tetragonal Zn2GeO4 (#141), B atom occupying a Ge lattice site (BGe), 1 in 4 by LDA (remark: doubtful: it includes the strain energy of another functional's geometry) → substitution energy E_sub 0.79 eV
hexagonal YRu6As4 (#187), Si atom occupying an As lattice site (SiAs) (9-fold site), 1 in 12 by PET-MAD-S 1.6 (machine-learned potential) → substitution energy E_sub -0.91 eV
trigonal K2TcF6 (#147), Na atom occupying a K lattice site (NaK), 1 in 6 by vdW-DF-cx (remark: doubtful: it includes the strain energy of another functional's geometry) → substitution energy E_sub 0.86 eV
tetragonal Zr2Pd9Ge (#123), Sc atom occupying a Zr lattice site (ScZr), 1 in 4 by AM05 (remark: doubtful: it includes the strain energy of another functional's geometry) → substitution energy E_sub -0.24 eV
Ca3PtPd2Ni6 (C2/m), Co substituting for Ni, 1 in 18 by HSE06 (remark: doubtful: it includes the strain energy of another functional's geometry) → substitution energy E_sub -0.18 eV
cubic Ti2Co (#227), Bi atom occupying a Ti lattice site (BiTi) (6-fold site), 1 in 16 by vdW-DF2 → substitution energy E_sub 1.59 eV
monoclinic MgHg4Te5 (#8), In atom occupying a Hg lattice site (InHg) (site 3 of 4), 1 in 12 by PBEsol (remark: doubtful) → substitution energy E_sub -0.02 eV
monoclinic Ga7P4As3 (#8), Ge atom occupying an As lattice site (GeAs) (site 2 of 3), 1 in 9 by r2SCAN → substitution energy E_sub 1.50 eV